Calculated properties

At the hybrid DFT (HSE06) level, V_O–H complex near the a-HfO2/a-Al2O3 interface (0.9 angstroms inside the HfO2 (amorphous) from interface 1) (remark: one site in one model; the defect moves or rebonds away from this site; a lower structure may be missing; the passivant doesn't stay bonded at the defect; includes a wider rearrangement of the stack; not checked against measurements) shows an E_b (positive if bound) vs. interstitial H 5.8 Å into amorphous HfO2, E_F at the valence band maximum of amorphous HfO2 of -0.39 eV and a binding energy versus interstitial H 5.8 Å into amorphous HfO2, positive if bound, E_F at the center of the a-HfO2 band gap of -0.39 eV.